Simulation summary

formula, symmetry, case, observed, functional, remark, result
MoPt2-type Pt₂V (010), -, film thickness 7.6 Å, -, revPBE, -, electron work function 4.64 eV
GaInP₂, "P3m1, no. 156", -, -, DFT-PBE, -, lattice constant a 4.042 Å; c-axis length 6.675 Å
Janus SnSSe, P3m1, "sheet, 1 layer", -, HSE06@PBE, doubtful, E_vac − E_CBM 5.17 eV
TiGeSi2N4O2, P1, -, -, DFT-PBEsol, doubtful: the cell and its end members may not have kept one structure, GeSiN₂O–TiSiN₂O mixing energy (Cm endmembers as reference) 25.86 meV/atom
alpha-quartz silica (0001), -, film thickness 7.4 Å, "bulk SiO2 (quartz, P3121): band gap 9.0 eV (approximate)", DFT-PBE, -, calculated energy band gap 3.51 eV
Co2Cu, I4/mmm, -, -, PET-OMat-S (machine-learned potential), -, bulk modulus B0 172 GPa
Sc5AlN6, C2/m, -, -, DFT-PBE, -, bulk modulus B0 203 GPa
NbSSe, "R3m, no. 160", "nanosheet, 1 monolayer", -, PBE+D2, -, calculated energy band gap 0.00 eV
Y2In2Sc4Al3GaN12, C2, -, -, MACE-MPA-0 (machine-learned potential), -, formation energy from the elements -1.10 eV atom⁻¹
InAlGa₂O₆, "R3, no. 146", -, -, LAK, doubtful: it includes the strain energy of another functional's geometry, formation energy from the elements -2.38 eV atom⁻¹
TiMg₂SiO₆, "R3, no. 146", -, -, rigid-ion Morse (force field), -, bulk modulus B0 211 GPa
Bi₂Sb₂Se₃S₃, "Cm, no. 8", "nanosheet, 2-layer stack", -, PBE0@PBE, -, calculated energy band gap 1.21 eV
B2 ZnCu, -, -, -, DFT-PBEsol, -, density of states N(E) averaged over approximately EF ± 0.4 eV 0.253 states/eV per atom
wurtzite AlN, P63mc, "(10-10) surface, 8.1 Å film", -, DFT-PBE, -, surface energy per unit area 2.14 J m-2
Ti₄CN (100), "Cmmm, no. 65", film thickness 3.5 Å, -, DFT-PBE, -, surface energy per unit area 2.51 J m-2
Si₂CGe (112̄0), "R3m, no. 160", film thickness 6.8 Å, -, DFT-PBE, -, mean nearest-neighbour distance 2.015 Å; slab thickness d between the centres of the outermost atoms 6.814 Å; minimum distance between any two atoms 1.846 Å